First-principles data

We ran r2SCAN+rVV10 on glassy Sn₁₅.₆Ge₉.₄W₆.₂O₆₈.₈ (remark: a learned potential made the glass) and found that its high-frequency dielectric constant is 3.61 and its static dielectric constant ε0 is 11.1.

We ran r2SCAN+rVV10 on glassy Al₃₀.₈Si₅.₄Zr₂.₃O₆₁.₅ (remark: a learned potential made the glass) and found that its high-frequency dielectric constant is 2.85 and its static dielectric constant ε0 is 9.09.

When glassy Zr₁₄.₇Ge₁₂.₃Hf₆.₃O₆₆.₇ is calculated with r2SCAN+rVV10 (remark: a learned potential made the glass), the high-frequency dielectric constant is 3.97 and the static dielectric constant ε0 is 15.8.

When amorphous Al65Ta35 oxide is calculated with r2SCAN+rVV10 (remark: a learned potential made the glass), the high-frequency dielectric constant is 3.33 and the static dielectric constant ε0 is 10.7.

We ran r2SCAN+rVV10 on glassy Zr–Mg–Sr–O–N (29.1 at.% Zr, 4.4 at.% Mg, 2.9 at.% Sr, 59.8 at.% O and 3.8 at.% N) (remark: a learned potential made the glass) and found that its high-frequency dielectric constant is 4.63 and its static dielectric constant ε0 is 23.2.

When amorphous Hf31Nb25W23Zr21 oxide is calculated with r2SCAN+rVV10 (remark: a learned potential made the glass; the cells have voids), the high-frequency dielectric constant is 4.24 and the static dielectric constant ε0 is 17.8.

When glassy Si₂₀.₁B₁₁.₁P₃.₅O₆₅.₄ is calculated with r2SCAN+rVV10 (remark: a learned potential made the glass; the cells have voids), the high-frequency dielectric constant is 2.17 and the static dielectric constant ε0 is 3.89.

We ran r2SCAN+rVV10 on amorphous Hf52Si32La16 oxynitride with 20% N (remark: a learned potential made the glass) and found that its high-frequency dielectric constant is 4.05 and its static dielectric constant ε0 is 16.3.

We ran r2SCAN+rVV10 on glassy Ga₁₈In₁₁.₁W₆.₈O₆₄.₁ (remark: a learned potential made the glass) and found that its high-frequency dielectric constant is 3.85 and its static dielectric constant ε0 is 14.2.

When glassy Hf₂₉.₅Nb₃.₃O₆₇.₂ is calculated with r2SCAN+rVV10 (remark: a learned potential made the glass), the high-frequency dielectric constant is 4.59 and the static dielectric constant ε0 is 22.6.

We ran r2SCAN+rVV10 on glassy GeAsSe (atomic ratio Ge:As:Se = 5:23:72) (remark: a learned potential made the glass) and found that its high-frequency dielectric constant is 7.52 and its static dielectric constant ε0 is 9.89.

When amorphous Ta61Al19Nb12Si8 oxide is calculated with r2SCAN+rVV10 (remark: a learned potential made the glass), the high-frequency dielectric constant is 3.96 and the static dielectric constant ε0 is 15.5.

When glassy B–Si–Al–O–N (14.6 at.% B, 13.8 at.% Si, 13.3 at.% Al, 36.2 at.% O and 22.2 at.% N) is calculated with r2SCAN+rVV10 (remark: a learned potential made the glass), the high-frequency dielectric constant is 2.90 and the static dielectric constant ε0 is 6.05.

We ran r2SCAN+rVV10 on glassy SiC₀.₅₄₅N₀.₇₂₇ (density 2.489 g/cm³) (remark: a learned potential made the glass) and found that its high-frequency dielectric constant is 5.89 and its static dielectric constant ε0 is 10.1.

We ran r2SCAN+rVV10 on glassy Al–Hf–O–N (22.3 at.% Al, 19 at.% Hf, 32.8 at.% O and 25.8 at.% N) (remark: a learned potential made the glass) and found that its high-frequency dielectric constant is 4.68 and its static dielectric constant ε0 is 17.6.

We ran r2SCAN+rVV10 on glassy Zr₂₄Si₉.₃O₆₆.₇ (remark: a learned potential made the glass) and found that its high-frequency dielectric constant is 3.97 and its static dielectric constant ε0 is 17.2.

When amorphous Al58Si35Ba7 oxynitride with 40% N is calculated with r2SCAN+rVV10 (remark: a learned potential made the glass), the high-frequency dielectric constant is 3.28 and the static dielectric constant ε0 is 9.05.

We ran r2SCAN+rVV10 on glassy In₂₆.₄Sn₉.₄Ge₁.₉O₆₂.₃ (remark: a learned potential made the glass) and found that its high-frequency dielectric constant is 4.32 and its static dielectric constant ε0 is 15.5.

When amorphous As19Si18Se45Te18 is calculated with r2SCAN+rVV10 (remark: a learned potential made the glass), the high-frequency dielectric constant is 7.17 and the static dielectric constant ε0 is 10.3.

When amorphous Ca36B35Al29 oxide is calculated with r2SCAN+rVV10 (remark: a learned potential made the glass), the high-frequency dielectric constant is 2.69 and the static dielectric constant ε0 is 8.58.

When amorphous Al70B25Zr5 oxide is calculated with r2SCAN+rVV10 (remark: a learned potential made the glass), the high-frequency dielectric constant is 2.82 and the static dielectric constant ε0 is 7.82.

We ran r2SCAN+rVV10 on amorphous Si37Al35La28 oxide (remark: a learned potential made the glass) and found that its high-frequency dielectric constant is 2.99 and its static dielectric constant ε0 is 10.8.

We ran r2SCAN+rVV10 on amorphous Si95Al5 oxynitride with 95% N (remark: a learned potential made the glass) and found that its high-frequency dielectric constant is 4.07 and its static dielectric constant ε0 is 8.37.

We ran r2SCAN+rVV10 on glassy Hf₂₉.₁Al₅.₁O₆₅.₈ (remark: a learned potential made the glass) and found that its high-frequency dielectric constant is 4.17 and its static dielectric constant ε0 is 18.3.

We ran r2SCAN+rVV10 on glassy Ti₁₇.₈Ta₁₁.₇Lu₂.₂O₆₈.₃ (remark: a learned potential made the glass) and found that its high-frequency dielectric constant is 4.82 and its static dielectric constant ε0 is 21.6.

We ran r2SCAN+rVV10 on glassy Si₂₁.₄B₁₄.₃O₆₄.₃ (remark: a learned potential made the glass) and found that its high-frequency dielectric constant is 2.14 and its static dielectric constant ε0 is 3.62.

We ran r2SCAN+rVV10 on glassy Si₂₆.₇Y₈O₆₅.₃ (remark: a learned potential made the glass) and found that its high-frequency dielectric constant is 2.52 and its static dielectric constant ε0 is 6.33.

We ran r2SCAN+rVV10 on glassy GaGeSe (atomic ratio Ga:Ge:Se = 19:28:53) (remark: a learned potential made the glass) and found that its high-frequency dielectric constant is 9.38 and its static dielectric constant ε0 is 18.4.

We ran r2SCAN+rVV10 on glassy Ti₁₆.₇Si₈La₄.₃Nb₄.₃O₆₆.₇ (remark: a learned potential made the glass) and found that its high-frequency dielectric constant is 4.32 and its static dielectric constant ε0 is 21.1.

When glassy Si₁₉.₄Ge₈.₇Zn₄.₂Ti₂.₄O₆₅.₃ is calculated with r2SCAN+rVV10 (remark: a learned potential made the glass), the high-frequency dielectric constant is 2.44 and the static dielectric constant ε0 is 5.60.

When glassy Zn₂₄.₁In₁₀.₃Si₈.₆O₅₆.₉ is calculated with r2SCAN+rVV10 (remark: a learned potential made the glass), the high-frequency dielectric constant is 3.66 and the static dielectric constant ε0 is 12.7.

When glassy Al–Ca–Si–O–N (28 at.% Al, 8.5 at.% Ca, 5.9 at.% Si, 47.8 at.% O and 9.8 at.% N) is calculated with r2SCAN+rVV10 (remark: a learned potential made the glass), the high-frequency dielectric constant is 3.00 and the static dielectric constant ε0 is 8.95.